[r2SCAN+rVV10//rev-vdW-DF2] the reaction NiCp(NO)* → Ni(NO)* + (Cp)* on Ni/Si-terminated NiSi(111) precovered with 5.2 CH3 per nm², 1.16 nm² cell (remark: the same calculation in rev-vdW-DF2 missed its lab check on clean surfaces' barriers; the layer rearranges into a higher form than its reference, and a lower one may exist; an adsorbed state may be short-lived; a lower path may have been missed): activation barrier from the adsorbed reactant = 2.16 eV
[rev-vdW-DF2] the reaction Al(CH3CH(CH2)CH3)Cl2* → AlCl2* + CH3CH(CH2)CH3* on Al-terminated Ni2Al3(10-11) (remark: this method missed its lab check): activation barrier from the adsorbed reactant = 1.02 eV, energy of the transition state relative to the gas-phase reactant = -1.48 eV
[rev-vdW-DF2] reaction Cu(hfac)(cod)* → Cu(cyclo[CCH2CH2CHCHCH2CH2CH])(hfac)* + H* on Al/Cu-terminated θ-CuAl2(101), cod: 1,5-cyclooctadiene, hfac: hexafluoroacetylacetonate (remark: this method missed its lab check; the surface itself rearranges; it probably has a faster way to split): activation barrier from the adsorbed reactant = 1.53 eV, energy of the transition state relative to the gas-phase reactant = -0.90 eV
[rev-vdW-DF2] the reaction Ir(MeCp)(chd)* → Ir(cyclo[CH2CHCHCHCHCH])(MeCp)* + H* on Ir(211) precovered with 7.7 CO per nm², 1.82 nm² cell, chd: 1,3-cyclohexadiene (remark: this method missed its lab check on clean surfaces' barriers; an adsorbate's ring lies on the surface, and has nearly left its metal): activation barrier from the adsorbed reactant = 0.02 eV
[r2SCAN+rVV10//rev-vdW-DF2] loss of one F atom from adsorbed Zn(C2H5)2F to the W(110) surface, leaving Zn(C2H5)2* and F* (remark: the same calculation in rev-vdW-DF2 missed its lab check; an adsorbate has partly split; further bonds break past the saddle): activation barrier from the adsorbed reactant = 0.10 eV
[r2SCAN+rVV10//rev-vdW-DF2] dissociation of adsorbed PtCl2(CO)2 into adsorbed PtCl(CO)2 and adsorbed Cl on the Si-terminated (011) surface of PtSi (b < a < c setting) precovered with 17.7 Pt per nm², A = 1.58 nm² (remark: the same calculation in rev-vdW-DF2 missed its lab check on clean surfaces' barriers; the surface itself rearranges; an adsorbed state may be short-lived): activation barrier from the adsorbed reactant = 0.24 eV
[optB88-vdW//rev-vdW-DF2] surface step Al(acac)(CH3)2* → Al(acac)(CH3)* + CH3* over Rh(100), acac: acetylacetonate (remark: the same calculation in rev-vdW-DF2 missed its lab check): activation barrier from the adsorbed reactant = 0.24 eV, energy of the transition state relative to the gas-phase reactant = -2.16 eV
[r2SCAN+rVV10//rev-vdW-DF2] reaction HfCp2(NH)Cl* → HfCp2NCl* + H* on Hf/N-terminated HfN(100) (remark: the same calculation in rev-vdW-DF2 missed its lab check; the barrier may be too low, as DFT didn't follow the whole path; the barrier may be far too high, as the path may not begin at the reactant's lowest pose): activation barrier from the adsorbed reactant = 1.67 eV
[RPBE//rev-vdW-DF2] CH3I(a) → CH3(a) + I(a) on the Al-terminated (100) face of NiAl: activation barrier from the adsorbed reactant = 0.40 eV, energy of the transition state relative to the gas-phase reactant = 0.18 eV
[RPBE//rev-vdW-DF2] dissociation of adsorbed IrF6 into adsorbed IrF5 and F on Al/Ir-terminated IrAl(110) with 7.8 preadsorbed H atoms per nm², A = 1.02 nm² (remark: the layer rearranges into a higher form than its reference, and a lower one may exist; an adsorbed state may be short-lived): activation barrier from the adsorbed reactant = 0.00 eV
[r2SCAN+rVV10//rev-vdW-DF2] reaction Al(CH3O)Cl* → AlCl* + CH3O* on Al-terminated D0₂₃-ZrAl3(110) (remark: the same calculation in rev-vdW-DF2 missed its lab check): activation barrier from the adsorbed reactant = 0.69 eV
[r2SCAN+rVV10//rev-vdW-DF2] CH3O(a) → CH3(a) + O(a) on CoSi2(110)-Co/Si (remark: the same calculation in rev-vdW-DF2 missed its lab check): activation barrier from the adsorbed reactant = 1.23 eV
[RPBE//rev-vdW-DF2] TiCl4(ads) → TiCl3(ads) + Cl(ads) on Al3Ti(110) (Al termination, Ti precoverage 17.9 nm⁻²), A = 1.4 nm² (remark: the surface itself rearranges; the program warned about an electronic state; it may split as it lands): activation barrier from the adsorbed reactant = 0.01 eV
[RPBE//rev-vdW-DF2] the reaction TaH2(NH3)Cp2* → TaH2Cp2* + NH3* on N-terminated ε-TaN(10-11) (remark: an adsorbate's ring lies on the surface, and has nearly left its metal): activation barrier from the adsorbed reactant = 0.44 eV
[rev-vdW-DF2] the reaction SiCl2CH3* → SiClCH3* + Cl* on Si/Ti-terminated C54-TiSi2(131) (axes a < b < c) (remark: this method missed its lab check): activation barrier from the adsorbed reactant = 0.05 eV
[r2SCAN+rVV10//rev-vdW-DF2] the reaction HCN* → CH* + N* on Mo/Si-terminated tetragonal MoSi2(110) (remark: the same calculation in rev-vdW-DF2 missed its lab check): activation barrier from the adsorbed reactant = 1.44 eV, energy of the transition state relative to the gas-phase reactant = -0.95 eV